First-principles data

* O vacancy with 2 N in place of 2 O beside it near the interface of orthorhombic HfO2(100) on amorphous SiO2, 0.7 Å deep in the o-phase HfO2, relative to interface 1: DFT-HSE06 (remark: one site in one model; a metastable level; includes a wider rearrangement of the stack; this method missed its lab check) transition level above valence band of orthorhombic HfO2 (+1/0) 2.10 eV